a-SnO2, one Ne atom, solute at rest in its lowest-energy site in one amorphous cell, centred 1.49 Å from the nearest atom of the solute-free host, minimum solute–host separation r(Ne–O) = 2.38 Å; r²SCAN+rVV10 (remark: a learned potential made the glass; bonds of the glass change); net charge on the Ne atom by Bader partitioning: -0.05 e; max. glass-atom displacement: 0.93 Å; glass strain energy: 0.18 eV; strain energy still stored in the matrix after removal of the gas species: 0.04 eV
Ge(100)-(2×1), with one OH and one H on each dimer, and every OH on the same side of the row, band of the torsion of OH bonded to Ge (one mode per cell) at the reacting site after the step O-H* + Hf(NMe2)4 → O-Hf(NMe2)3* + HNMe2, 1.3 nm² cell; PBEsol (remark: not checked against measurements; another conformer than in r2SCAN+rVV10; the product may have lower forms); out-of-plane IR intensity per cell: 0.2 km/mol
a-InGaZnO (In:Ga:Zn = 10:1:1), In atom (bonded to 5 O; 2.76 Å from the defect) at interstitial H (charge -1; as H on metal; nearest metals In at 1.8 Å, In at 2.8 Å, Zn at 2.9 Å, Ga at 3.2 Å and In at 3.2 Å); r²SCAN (remark: not checked against measurements; a learned potential made the glass; usually not the lowest form at this charge; includes a lasting rearrangement of the glass; without the cell's charged background, about 0.2 eV higher per unit of positive charge; with the core hole its sign may differ); In 1s BE shift (initial state only) vs. mean In BE of the defect-free film: 0.10 eV; defect-induced initial-state shift in the In 1s binding energy of the same atom: 0.36 eV
hydroxylated (010) surface of β-Ga2O3 with terminal and bridging OH densities of 5.8 and 5.8 nm⁻², respectively, reaction OH* + NH3 → NH2* + H2O (surface group's replacement), periodic surface cell, 1.37 nm²; r²SCAN+rVV10 (remark: not checked against measurements); precursor-state adsorption energy before reaction (negative = bound): -1.20 eV; energy of the separated products relative to the separated reactants: 0.31 eV; reaction energy to the adsorbed product state, referenced to the separated reactants, before desorption: -0.31 eV; energy required to desorb the gaseous product: 0.62 eV
amorphous Si3N4 slab with 4.3 F/nm² and 4.3 NH/nm² on its surface, Cl atom (bonded to Al; accepting an H bond from N) of intact adsorbed AlMe2Cl, adsorption density 0.86 nm⁻²; r²SCAN+rVV10 (remark: one small patch, and a learned potential made the glass; the surface is metastable, as it has a lower form); bond distance R(Cl–Al): 2.18 Å; length of the hydrogen bond accepted from nitrogen, measured between H and the acceptor: 2.20 Å; z − z(top heavy atom of the adsorbate-free surface): 0.8 Å
reaction Ni(tmeda)Cl2* → NiCl2* + tmeda* on Ni/Si-terminated NiSi(111) precovered with 2.6 Si per nm², 1.54 nm² cell, tmeda: tetramethylethylenediamine; r²SCAN+rVV10//rev-vdW-DF2 (remark: the same calculation in rev-vdW-DF2 missed its lab check on clean surfaces' barriers; an adsorbed state may be short-lived; the saddle has no imaginary mode on a rigid slab; the surface itself rearranges; DFT didn't follow the whole path; may be bound too weakly, as this method favours another spin; further bonds break past the saddle); ETS − EIS, with the adsorbed reactant as initial state: 1.03 eV
a-La2O3, reaction La-O + H2 → La-H + H-O of one molecule with one La-O bond, for one representative 2.41 Å La–O bond, attacked La coordinated by 7 O, leaving O by 3 La, at 104° and 122° to the breaking bond; r²SCAN on r²SCAN+rVV10 geometries (remark: the same calculation in r2SCAN+rVV10 missed its lab check on reaction energies; a learned potential made the glass; other bonds change too; the search is unsure in glasses with a metal; the attacked bond doesn't fully break; includes a lasting rearrangement of the glass; the product is barely a minimum); net reaction energy E_rxn (reference: molecule in vacuum and empty glass matrix, negative values favorable): 1.06 eV
zircon-type ZrSiO4, oxygen-site fluorine complexed with oxygen-site fluorine, charge +1, spin 1/2, about C2 symmetry, nucleus: O with 1 Si at 1.63 Å and 2 Zr at 2.16 to 2.24 Å, 2.24 Å from the atom with the most spin, mean of 2 alike; HSE06 (remark: this charge is never the stable one); a_iso(¹⁷O): 1.46 MHz; ¹⁷O anisotropic HFCC A_aniso (A∥ = A_iso + 2A_aniso): -0.68 MHz; ¹⁷O nuclear quadrupole coupling e²Qq/h: -3.09 MHz; asymmetry parameter of the electric-field-gradient (EFG) tensor: 0.53; integrated spin magnetization in the atom's Voronoi volume: 0.009 electrons; p-orbital spin population in the atom's PAW sphere: -0.001 electrons
indium gallium oxide (amorphous, 1 In per 1 Ga), Ga atom (bonded to 5 O; 3.14 Å from the defect) at an O vacancy (charge +2; the missing O was bonded to 3 In and 1 Ga; nearest metals In at 2.4 Å, In at 2.4 Å, Ga at 2.5 Å, In at 2.6 Å and Ga at 3.1 Å); HSE06 on r²SCAN geometries (remark: such values missed their lab check; a learned potential made the glass; includes a lasting rearrangement of the glass); ⁷¹Ga NMR quadrupolar coupling parameter C_Q: -15.0 MHz
Mo(110) (clean), band of the O-C stretch of CH3 bonded to O (one mode per cell) at the reacting site before the step OMe* → H2C=O* + H* (earlier: OMe is adsorbed alone), supercell cross-section 1.1 nm²; rev-vdW-DF2; mean bond length ⟨r⟩ of the stretching bonds: 1.446 Å
a-InGaZnO (In:Ga:Zn = 1:4:1), O atom (neighbours Ga at 1.98 Å (which has 5 O), Zn at 1.98 Å (4 O), Zn at 2.01 Å (4 O), In at 2.31 Å (5 O); 2.42 Å from the defect) at an O vacancy with one H 4.3 Å away (charge 0; as H on metal; the missing O was bonded to 3 Ga; the metals nearest to the vacant site are Ga at 1.7 Å, Zn at 2.0 Å, In at 2.1 Å, Ga at 3.1 Å and Zn at 3.4 Å); r²SCAN (remark: not checked against measurements; a learned potential made the glass; this form is never the stable one in HSE06); isotropic hyperfine interaction constant of the ¹⁷O nucleus: -36.0 MHz; smallest-magnitude principal value of the ¹⁷O hyperfine tensor: -27.1 MHz; ¹⁷O hyperfine principal value (intermediate in magnitude): -27.4 MHz; largest-magnitude principal value of the ¹⁷O hyperfine tensor: -53.5 MHz
oxygen interstitial close to the amorphous Al2O3/amorphous SiO2 interface, 3.4 Å into amorphous Al2O3 from interface 1, bonded to 1 O + 1 Si at charge +1 and to 2 Si at charge -2; HISS (remark: one site in one model; the defect moves or rebonds away from this site; its depth differs with its charge; the same calculation in HSE06 missed its lab check); effective U for charge state 0: 2.17 eV
elementary step SiH3* → SiH2* + H* on RuSi(110) (CsCl structure, Ru/Si termination) precovered with 14.4 Si nm⁻², cell cross-section 0.97 nm^2; rev-vdW-DF2 (remark: not checked against measurements; the surface itself rearranges); ΔrE for separately adsorbed species: -0.09 eV
bare Si(100), with buckled dimers (p(2×2)), Si atom (in C8H21N2Si; bonded to H and 2 N, and to Si of the surface) of reacted SiH2(NHtBu)2 (split into C8H21N2Si (on Si) and H (on Si)), coverage 0.42 per nm²; PBEsol ΔSCF on r²SCAN+rVV10 geometries (remark: not checked against measurements; other products may be lower); core-level Si 2p3/2 binding-energy shift (relative to Si bonded to 2 H and 2 N in gaseous SiH2(NHtBu)2): -0.13 eV
Ti2N in P42/mnm, No. 136, sulfur interstitial, most stable, S-for-N kick-out, S surrounded by 6 Ti, host N relaxed off lattice sites, reservoir S2(g); PBEsol on rescaled r²SCAN geometries (remark: not checked against measurements; the lowest interstitial has a host atom off its site, which may take a high barrier to reach; in the undisturbed crystal it would dissolve less, bind to vacancies more strongly and perhaps move faster); solution energy E_sol excluding zero-point energy: -1.02 eV; impurity solution energy after r2SCAN zero-point correction: -0.96 eV
wurtzite ZnO in P63mc, No. 186, zinc-site gold, most stable configuration of each charge state; HSE06 (remark: not checked against measurements); relaxation volume (charge state -1, electron reservoir at the VBM): 9.2 Å3; relaxation volume in charge state -1 with the Fermi level at the conduction band minimum: 6.6 Å3; slope of defect formation energy vs. (001) biaxial tensile strain, charge state -1, Fermi level at VBM: -98 meV/%; strain sensitivity of the defect formation energy under [100] uniaxial tensile stress, signed minimum over orientations (q = -1, Fermi level at VBM): -36 meV/%; maximum strain derivative of the defect formation energy over orientations, uniaxial tension along [100], charge state -1, Fermi level at the VBM: -23 meV/%
the aqueous cleavage of the Si-N bond of SiF2-NH in the ring SiF2NH(SiH2NH) (a cluster model of silicon nitride) by water, 3 further explicit waters, in pure water, associative path; LC-ωPBE-D3(BJ)/SMD//B3LYP-D4 (remark: this method missed its lab check; the change with temperature is unreliable; ωB97M-V's Si-N barriers are far below those from measured etch rates); log10 of the Eyring rate constant per bond (s⁻¹) in pure water at 80 °C: 7.4; log10 of the Eyring rate constant per bond (s⁻¹) in pure water at 160 °C: 7.1
amorphous In-Zn oxide (In:Zn = 2:1), Zn atom (neighbours O at 1.97, 2.00 and 2.03 Å; H at 1.64 Å; nearest metal Zn at 2.97 Å; 1.64 Å from the defect) at interstitial H (charge -1; as H on metal; nearest metals Zn at 1.6 Å, Zn at 1.8 Å, Zn at 2.9 Å, In at 2.9 Å and In at 3.1 Å); LAK on r²SCAN geometries (remark: such values missed their lab check; a learned potential made the glass; usually not the lowest form at this charge); electric quadrupole interaction constant C_Q(⁶⁷Zn): -15.0 MHz; EFG tensor asymmetry: 0.38
a-InGaZnO (In:Ga:Zn = 2:1:2), O atom (bonded to 1 In, 1 Ga and 1 Zn; to 2 In, 1 Ga and 1 Zn without the defect; 2.38 Å from the defect) at an O vacancy (charge +2; the missing O was bonded to 2 In and 1 Zn; nearest metals In at 2.3 Å, Zn at 2.6 Å, Zn at 2.8 Å, In at 2.9 Å and Zn at 3.2 Å); r²SCAN (remark: such values missed their lab check; a learned potential made the glass); NQCC C_Q for ¹⁷O: 4.34 MHz; EFG tensor asymmetry: 0.68
Ge4SeS3 in P-1, Ir on Ge's site, an ordered alloy, on the 2i site with 2 S + 1 Se neighbours at a mean 2.48 Å; HSE06 (remark: a charge may not be stable); spectral width of the emission at T = 300 K (e⁻ capture, initial q = 0): 0.32 eV
Ruddlesden-Popper Sr5Ti4O13 with 1 Ba for Sr in 2 formula units, stress-free, space group Amm2; r²SCAN+rVV10 (remark: not checked against measurements; its symmetry isn't settled); mean strontium–ligand distance: 2.714 Å; shortest Sr–ligand distance: 2.465 Å; effective coordination number (ECoN) of Sr: 10.5; maximum displacement of strontium atoms from their ideal sites: 0.04 Å; mean barium–ligand distance: 2.790 Å; shortest Ba–ligand distance: 2.762 Å
ZrB2 in P6/mmm, No. 191, interstitial beryllium diffusion; optB86b-vdW on r²SCAN geometries (remark: not checked against measurements; may not be converged with the cell's size); formation energy of the highest transition state for Be migration, referenced to bulk Be: 7.02 eV
Pd(111) (clean surface), O atom (bonded to C, and to Pd of the surface) of intact adsorbed HCOOH, adsorption density 0.95 nm⁻²; r²SCAN ΔSCF on r²SCAN+rVV10 geometries (remark: not checked against measurements); O 1s BE shift (after adding the work function of the surface without adsorbates, reference: O attached to C in HCOOH vapor): -1.65 eV; O 1s BE shift, initial-state part (adsorbate-free surface WF added, reference: O bonded to C in gas-phase HCOOH): 1.64 eV; electronic relaxation part of the work-function-corrected oxygen 1s XPS shift vs. O attached to C in HCOOH vapour (Φ of the adsorbate-free surface added): -3.29 eV
amorphous Ga-Zn oxide (Ga:Zn = 1:2), O atom (bonded to 4 Zn; 2.73 Å from the defect) at an O vacancy holding two H (charge +2; as one H on metal and a hydroxyl; the missing O was bonded to 4 Zn; nearest metals Zn at 1.8 Å, Zn at 1.9 Å, Zn at 2.1 Å, Zn at 2.4 Å and Zn at 3.4 Å); r²SCAN (remark: not checked against measurements; a learned potential made the glass; without the cell's charged background, about 0.2 eV higher per unit of positive charge; with the core hole its sign may differ); O 1s BE shift (initial state only) vs. mean O BE of the defect-free film: 0.45 eV; defect-induced initial-state shift in the O 1s binding energy of the same atom: 0.19 eV
reaction Cu(P(CH3)3)(acac)* → Cu(P(CH3)3)* + acac* on Al/Cu-terminated θ-CuAl2(101), acac: acetylacetonate; rev-vdW-DF2 (remark: this method missed its lab check; no saddle, as the path falls straight to the products); top of the proposed energy profile, referenced to the adsorbed reactant: 0.02 eV; Ea,app along the proposed path (gas-phase reactant as reference): -2.66 eV
diffusion of the pair of substitutional As and a vacancy on Si sites in bulk fluorite NiSi2; RPBE (remark: not checked against measurements); migration energy: 1.29 eV
CdTe in F-43m, No. 216, (111) biaxial tension, equal in-plane strains, zero out-of-plane normal stress; r²SCAN (remark: on a k-mesh that may miss the band edges; past the first instability in r2SCAN); calculated bandgap under a biaxial strain of 16%: 0.81 eV; calculated bandgap under a biaxial strain of 18%: 0.82 eV; calculated bandgap under a biaxial strain of 20%: 0.82 eV; calculated bandgap under a biaxial strain of 22%: 0.82 eV; calculated bandgap under a biaxial strain of 24%: 0.79 eV; calculated bandgap under a biaxial strain of 26%: 0.74 eV
clean TiN(100), surface Ti atom (bonded to H and 5 N; 0.1 Å below the adsorbate-free surface's top heavy atom; one of 3 alike) beside the adsorbed product of the step SiH3* → SiH2* + H* (earlier: SiH3(NiPr2) dissociates at its bond to NiPr2), adsorption density 0.86 nm⁻²; r²SCAN ΔSCF on r²SCAN+rVV10 geometries (remark: its lab check passed, but had no case like this; its calibration, in a metal, may not carry over; the product may have lower forms); Ti 2p3/2 core-level binding energy (CLBE, Fermi-level reference, aligned to one measured peak): 454.80 eV
KNbO3 perovskite, film with 0% equibiaxial strain in the (110) plane, R3m symmetry, axes apc ≤ bpc, monodomain, cell fully clamped, 0 K; LDA (remark: the same calculation in r2SCAN+rVV10 missed its lab check; the cell is polar, so this may be a frozen ferroelectric's response; one mode may be slightly unstable; r2SCAN+rVV10 missed a lab check of how strain shifts anatase's soft mode); change in out-of-plane polarization from 0 to 1 MV/cm, for the softer sign of the field: 7.84 μC/cm2; volumetric energy storage density (ESD) at 1 MV/cm across the film thickness in the softer bias polarity: 4.54 J/cm³
single V atom adsorbed on clean InP(110); HSE06+D3(BJ)//r²SCAN+rVV10 (remark: the same calculation in r2SCAN+rVV10 missed its lab check on metal adatoms; the adatom is metastable, as it's lower once it enters or rearranges the surface; it lies within the top layers, so is no ordinary adatom; functionals disagree on its spin); adatom binding energy relative to the free atom (negative = bound): -3.056 eV
gaseous BMe2(NiPr2), name: (diisopropylamino)dimethylborane; binary-encounter-Bethe (BEB) theory on G0W0 levels//ωB97X-D3(BJ) (remark: this method missed its lab check); peak value of the total electron ionisation cross-section Q_ion: 28.6 Å²
hydrogen at a Σ = 19 (331)[1-10] symmetrical tilt boundary in an fcc copper bicrystal, solute coverage of one atom per 1.11 nm²; RPBE (remark: only its sign in r2SCAN was checked against measurements); Rice-Wang embrittlement energy per solute atom, signed negative for embrittlers and positive for cohesion enhancers, solute at its lowest-energy site on either fracture surface: -0.50 eV